Calculations on the reaction GaCl3(py)* + 3 H* (on O) → Ga vacancy holding 3 H + GaCl3(py)(g) (py = pyridine) at a top Ga atom (originally bonded to 3 O) on bare (010) surface of β-Ga2O3 (surface unit cell of 1.37 nm²) with r2SCAN+rVV10 (remark: not checked against measurements; a state may be metastable; the surface is metastable, as it has a lower form) yield a desorption energy of the volatile etch product of 3.13 eV.
With r2SCAN+rVV10, we obtain for a surface Rh atom (bonded to H and 9 Rh; level with the adsorbate-free surface's top heavy atom; one of 3 alike) beside the adsorbed product of the step OH* → O* + H* (earlier: OH is adsorbed alone) on bare Rh(111) (coverage 1.01 per nm²) (remark: the product may have lower forms) a d(Rh–H) of 1.85 Å, a minimum Rh–Rh bond length of 2.61 Å and a longest Rh-Rh bond distance of 2.74 Å.
Calculations on Mo on Ge's site in cristobalite-like GeSe2 (I-42d) (with the pure elements as reservoirs) with r2SCAN+rVV10 with HSE06 band edges (remark: not checked against measurements) yield an E_form (EF at midgap) of 0.77 eV and a most stable charge state with the Fermi level at midgap of 0.00 e.
Calculations on an ordered monolayer of the alkyne C10H18 (Si-H* + R-C≡CH → Si-CH=CHR*, R = octyl) on Si(111), with one H on each top Si atom (3.91 molecules per nm², 2 per cell) with BEEF-vdW on rev-vdW-DF2 geometries (remark: not checked against measurements) yield an energy of reaction per attached molecule starting from the unfunctionalised substrate and the gas (negative if downhill) of -2.39 eV.
Calculations on O diffusion toward the bulk at the Ir(111) surface (most weakly bound atom of a 10.3 atoms/nm² O adlayer (6 per cell), the rest remaining adsorbed, from its most stable subsurface site within 2.15 Å of the surface to its most stable site at a depth of 2.15–4.3 Å) with r2SCAN+rVV10 on rescaled rev-vdW-DF2 geometries (remark: not checked against measurements) yield a zero-point-exclusive overall barrier height of 3.21 eV.
Calculations on the reaction Si-C + NH3 → Si-NH2 + H-C of one molecule with one Si-C bond in amorphous hydrogenated silicon carbonitride (a-SiCN:H) containing 21 at.% hydrogen (Si46N32C26H28 model) (at one 1.92 Å bond picked for a low transition state, with the attacked Si bonded to 1 H, 1 N and 2 C, and the leaving C to 1 H and 3 Si at angles of 97°, 112° and 133° to the bond) with transition-state theory on r2SCAN+rVV10 (remark: not checked against measurements; the glass is a bond-switching model; this glass's gap and easiest reactions may be those of defects; may be several orders of magnitude too high; no tunnelling or back reaction) yield a lg k at 25 °C (rate constant k in s⁻¹, reactant molecule already beside the bond) of -5.0 and a log10 of the reaction rate per bond in s⁻¹ at 25 °C, in equilibrium with the gas at 1 bar of -6.8.
Calculations on an oxygen-site vacancy in hafnium silicate (HfSiO4) (I4_1/amd, #141) (spin-polarized, total moment 0 μB at charge state +2 and 1 μB at charge state +1) with HISS (remark: one charge is never the lowest (negative U); this method missed its lab check) yield a (2+/+) charge transition level above the VBM of 4.34 eV and a (2+/+) charge transition level below the CBM of 3.87 eV.
With PBE0-D3(BJ), we obtain for the gas-phase reaction Zr(NMe2)(OMe)3 → Zr(OMe)3 + NMe2 (remark: not checked against measurements) a DH_298 (bond dissociation enthalpy) of 338.9 kJ/mol and a reaction entropy change at 298 K, 1 bar of 186 J/(mol K).
Calculations on the monoclinic polymorph of HfO2 (space group P21/c) (fully relaxed cell) with DFT-HSE06 yield a calculated E_gap of 5.72 eV.
With r2SCAN on HSE06 geometries, we obtain for manganese incorporated on the gallium sublattice in wurtzite gallium nitride (P6_3mc, #186) (charge -1, spin 5/2, about C3v symmetry, nucleus: Mn with 4 N at 2.07 to 2.08 Å, part of the defect and with the most spin) (remark: transition-metal guests' couplings missed their lab check; the orbital term is left out, and may be large) an A_iso(⁵⁵Mn) of -74.9 MHz and a ⁵⁵Mn dipolar HFC constant (A∥ − A_iso)/2 of 0.23 MHz.
With PBEsol on r2SCAN geometries, we obtain for tungsten diffusion by exchange with a vacancy in N3Ta4 (I4/mmm, #139) (ordered compound, not a random alloy, X_Ta–V_Ta pair (X = migrating atom)) (remark: the same calculation in r2SCAN missed its lab check; a lower path may be missing) an activation energy of diffusion at a fixed vacancy concentration of 3.98 eV.
With r2SCAN ΔSCF on HSE06 geometries, we obtain for a Hf atom (bonded to 6 O at 1.94 to 2.20 Å; 2.8 Å from the defect's centre; 3.1 Å into the amorphous HfO2 from the SiO2/HfO2 interface nearest the channel's lower face) at interstitial H (charge +1; 1.0 Å into the amorphous HfO2 from the SiO2/HfO2 interface nearest the channel's lower face) in a stack of HfO2/SiO2 (IL)/Si(110) (remark: atoms' shifts narrowly missed their lab check; one small model of the interface; without the defect, a final state kept from drawing electrons into an empty level; a final state kept from drawing electrons into an empty level; the frozen core made Hf's shifts 21% too large in test molecules) a defect-induced shift in the Hf 4f binding energy of the same atom of 0.73 eV.
Calculations on the aqueous-phase ligand exchange [Cu(H2O)6]²⁺ + C2H2N3⁻ → [Cu(C2H2N3)(H2O)5]⁺ + H2O (ligand, in any protonation state: 1,2,4-triazole) with r2SCAN-D4/SMD//B3LYP-D4 with 12 explicit outer waters (remark: the same calculation in ωB97M-V/SMD missed its lab check; the method's mean absolute error on like measurements is 1.9 log units) yield a log10 K_assoc at T = 25 °C of 9.0.
Calculations on an O atom (neighbours Zn at 2.02 Å (which has 4 O), Zn at 2.02 Å (4 O), Zn at 2.06 Å (4 O), In at 2.14 Å (4 O); 2.36 Å from the defect) at an O vacancy (charge +1; the missing O was bonded to 2 In and 2 Zn; nearest metals Zn at 1.9 Å, In at 2.0 Å, In at 2.1 Å, Zn at 2.3 Å and Zn at 3.1 Å) in a-InZnO (In:Zn = 1:1) with LAK on r2SCAN geometries (remark: a learned potential made the glass; it may ionize in a larger cell; this form is never the stable one in HSE06) yield a s-channel spin population in the atom's projector augmented-wave sphere of 0.006 electrons and a p-projected spin density integrated over the atomic PAW sphere of 0.047 electrons.
Calculations on polar orthorhombic (Pca21) HfO2 with Ce on 6.25% of the cation sites ((001) film at -3% biaxial strain, one quasi-random Hf30Ce2O64 cell, uniform polarization reversal through the tetragonal structure) with DFT-r2SCAN (remark: the same calculation in r2SCAN+rVV10 missed its lab check; real films switch at far lower fields) yield an intrinsic switching field from the maximum slope of the energy path, forward of 18.0 MV/cm and an intrinsic coercive field from max. dE/dP along the path, backward switching of 17.6 MV/cm.
Calculations on the splitting of a free SF2 molecule into neutral SF and F fragments with PBE0-D3(BJ)//ωB97X-D3(BJ) (remark: not checked against measurements) yield a BDE(0 K) of 3.74 eV.
Calculations on Cu on Ti's site in amorphous Ti42C17N41 (mean over sites) with DFT-r2SCAN (remark: not checked against measurements; a learned potential made the glass; some hops end in hardly any well; some hops differ from the host atom's; sites were chosen for an easy hop of the host's atom) yield a ΔQ relative to Ti self-diffusion (ΔEm − Eb, vacancy mechanism, Eb > 0 for attraction) of -0.99 eV.
Calculations on AlPt2 (Pmma, #51) (r2SCAN-optimized geometry with lattice parameters b < c < a) with LAK + Boltzmann transport with a constant relaxation time (remark: the same calculation in r2SCAN missed its lab check on Hall coefficients for a constant mean free path; the mean Hall coefficient's sign depends on the scattering that is assumed) yield an ordinary RH (B ∥ a, B → 0, 295 K) of -15.3 ×10⁻¹⁰ m³/C, an ordinary RH (B ∥ b, B → 0, 295 K) of -15.8 ×10⁻¹⁰ m³/C, a low-field ordinary Hall coefficient RH at 295 K for B ∥ c of 3.58 ×10⁻¹⁰ m³/C and a direction-averaged ordinary low-field Hall coefficient RH at 295 K (negative for electrons) of -9.20 ×10⁻¹⁰ m³/C.
Calculations on germanium incorporated on the tungsten sublattice in 2H-tungsten diselenide (P6_3/mmc, #194) (optimal growth conditions for doping, Ge at -0.07 eV and W at -1.01 eV on a chemical-potential scale where the pure elements are 0) with r2SCAN+rVV10 with HSE06 band edges (remark: not checked against measurements) yield a formation energy E_f of the defect with charge -1 for a Fermi level at the top of the valence band of 3.97 eV, a formation energy E_f of the defect with charge -2 for a Fermi level at the top of the valence band of 4.90 eV and an E_form (EF at midgap) of 3.22 eV.
Calculations on a Zn atom (bonded to 5 O at 1.91 to 2.34 Å) in amorphous InGaZnO4 (defect-free, quenched sample 6) with HSE06 on r2SCAN geometries (remark: such values missed their lab check; a learned potential made the glass) yield a QCC C_Q for Zn-67 of 29.2 MHz.
With r2SCAN+rVV10, we obtain for an O atom (bonded to C and Ga) of gaseous isopropoxodimethylgallium (GaMe2(OiPr)) (isolated molecule) a d(O–C) of 1.42 Å and a d(O–Ga) of 1.79 Å.
With HSE06 ΔSCF on r2SCAN geometries, we obtain for a Ga atom (neighbours O at 1.82, 1.85, 1.87 and 1.88 Å; nearest metal In at 3.04 Å) in amorphous In-Ga-Zn oxide (In:Ga:Zn = 3:2:1) (defect-free, quenched sample 1) (remark: not checked against measurements; a learned potential made the glass) a ΔBE(Ga 2p) relative to the Ga mean in the defect-free film of -0.01 eV.
With rev-vdW-DF2, we obtain for SiClCH3(a) → CH3(a) + SiCl(a) on the (110) face of CsCl-prototype RuSi terminated by both Ru and Si a carbon-silicon distance in the activated complex (bond being broken) of 2.26 Å, a modulus of the imaginary harmonic frequency of the transition structure on a rigid slab of 187 cm-1, a total net Bader charge of the adsorbed species in the TS geometry of -0.05 e and a ZPE correction to Ea,fwd of -0.04 eV.
With ωB97X-D3(BJ), we obtain for the ligand redistribution TaCl5(g) + BH3(g) → TaHCl4(g) + BH2Cl(g) an internuclear separation of the reacting Ta–Cl bond in the first reactant of 2.27 Å, a Mayer bond order of the reacting Ta-Cl bond in the first reactant of 1.22, a Hirshfeld partial charge on the Ta atom of the first reactant of 0.61 e, a reacting B-H bond distance in reactant 2 of 1.20 Å, a MBO of the reacting B–H bond in reactant 2 of 0.98 and a q_Hirshfeld(B) in reactant 2 of 0.18 e.